Calculated properties

With r2SCAN+rVV10, from the optical spectrum, we obtain for Sc3Ga4 in Immm a plasma frequency of the Drude term of 3.77 eV.

Calculations on TiTa5C4 in C2/m with r2SCAN, from the optical spectrum yield a plasma frequency of the Drude term of 3.31 eV.